Calculated properties

In [I4/mmm] by PBE => electronic density of states near the Fermi level (within about 0.2 eV) 0.459 states/eV per atom, average electron speed at the Fermi level 14.39 10⁵ m/s
ε-FeSi-type nickel monosilicide, (0 0 1) face, d_slab = 4.5 Å by r2SCAN => electronic density of states near the Fermi level (within about 0.2 eV) 0.363 states/eV per atom
orthorhombic Pt3Au2Ag [Amm2, #38], (0 1 0) face, d_slab = 4.2 Å by PBEsol => electronic density of states near the Fermi level (within about 0.2 eV) 1.223 states/eV per atom
Cu3Al [Pmmn], (100) surface, 6.3 Å film by PBEsol => electronic density of states near the Fermi level (within about 0.2 eV) 0.426 states/eV per atom
rhombohedral NiFe [R-3m, #166] by PBE => electronic density of states near the Fermi level (within about 0.2 eV) 0.910 states/eV per atom, average electron speed at the Fermi level 3.446 10⁵ m/s, spin polarization near the Fermi level -61.77 %, max. atomic spin moment m_s 2.551 μB [experiment: Fe0.5Ni0.5 (alloy, Fm-3m): ordered moment 2.54 μB (single crystal, for Fe, 300 K, disordered, neutron scattering)]
tetragonal Fe2PtPd [P4/mmm, #123], (1 1 0) face, d_slab = 5.8 Å by PBE => electronic density of states near the Fermi level (within about 0.2 eV) 0.923 states/eV per atom, spin polarization near the Fermi level -67.21 %, max. atomic spin moment m_s 3.163 μB
tetragonal lithium cobalt oxide [P4/mmm, #123], (1 1 0) face, d_slab = 6.3 Å by PBE => electronic density of states near the Fermi level (within about 0.2 eV) 0.526 states/eV per atom, spin polarization near the Fermi level -47.78 %, max. atomic spin moment m_s 2.251 μB
monoclinic HfCoNiSi2 [C2/m, #12], (0 1 0) face, d_slab = 7.4 Å by PBEsol => electronic density of states near the Fermi level (within about 0.2 eV) 0.948 states/eV per atom
eta-AuSn4 [Ccce, #68] by r2SCAN => electronic density of states near the Fermi level (within about 0.2 eV) 0.411 states/eV per atom
rhombohedral InMnPCl [R3m, #160] by rev-vdW-DF2 => electronic density of states near the Fermi level (within about 0.2 eV) 0.642 states/eV per atom, average electron speed at the Fermi level 2.803 10⁵ m/s, spin polarization near the Fermi level -52.57 %, max. atomic spin moment m_s 2.758 μB
tetragonal Zr2CN [P4/mmm, #123], (1 1 0) face, d_slab = 13.8 Å by r2SCAN+SOC => electronic density of states near the Fermi level (within about 0.2 eV) 0.243 states/eV per atom
rhombohedral Ru2N [R-3m, #166], (11-20) face, d_slab = 5.5 Å by PBE => electronic density of states near the Fermi level (within about 0.2 eV) 0.846 states/eV per atom
trigonal AuInTe2 [P3m1, #156] by PBE => electronic density of states near the Fermi level (within about 0.2 eV) 0.226 states/eV per atom
MoPt2-type VPt2 [Immm], (001) surface, 12.6 Å film by r2SCAN => electronic density of states near the Fermi level (within about 0.2 eV) 1.119 states/eV per atom
Ru3Co [C2/m], (001) surface, 4.6 Å film by PBEsol => electronic density of states near the Fermi level (within about 0.2 eV) 1.530 states/eV per atom
tetragonal SrNi2Ge2 [I4/mmm, #139], (1 0 0) face, d_slab = 4.1 Å by PBE => electronic density of states near the Fermi level (within about 0.2 eV) 0.645 states/eV per atom
B2 CoAl [Pm-3m], (110) surface, 18.1 Å film by PBE+D2 => electronic density of states near the Fermi level (within about 0.2 eV) 0.470 states/eV per atom
orthorhombic TiMo [Cmmm, #65] by r2SCAN => electronic density of states near the Fermi level (within about 0.2 eV) 1.159 states/eV per atom, average electron speed at the Fermi level 4.497 10⁵ m/s
CsCl-type LaHg [Pm-3m, #221] by PBE => electronic density of states near the Fermi level (within about 0.2 eV) 1.466 states/eV per atom, average electron speed at the Fermi level 3.142 10⁵ m/s
orthorhombic Rh2Sn [Pnma, #62], (0 1 0) face, d_slab = 6.3 Å by r2SCAN => electronic density of states near the Fermi level (within about 0.2 eV) 0.924 states/eV per atom
monoclinic W3Ge2Si4 [C2/m, #12] by PBE (remark: doubtful) => electronic density of states near the Fermi level (within about 0.2 eV) 0.135 states/eV per atom
hcp yttrium [P6_3/mmc, #194], (11-20) face, d_slab = 9.0 Å by PBE => electronic density of states near the Fermi level (within about 0.2 eV) 1.920 states/eV per atom
lithium aluminide, slab model of the (110) surface, ≈11 Å thick, Li → Zn substitution at the outermost Li sites by PBEsol (remark: doubtful) => electronic density of states near the Fermi level (within about 0.2 eV) 0.351 states/eV per atom
L12-ordered Fe3Pt, (1 1 1) face, d_slab = 10.6 Å by PBEsol => electronic density of states near the Fermi level (within about 0.2 eV) 1.242 states/eV per atom, spin polarization near the Fermi level -51.23 %, max. atomic spin moment m_s 2.799 μB